DFT results

Q: What does Stillinger-Weber (force field) give for trigonal ZnHgSTe in P3m1 (remark: doubtful: the cell and its end members may not have kept one structure)?
A: The energy of mixing from Zn2STe and Hg2STe in the P3m1 structure is -12.76 meV/atom.